{"compound": "Rh₂USi₂", "space_group": "P4/nmm", "method": "HSE06 hybrid DFT", "net magnetic moment μ [μB/atom]": 0.47}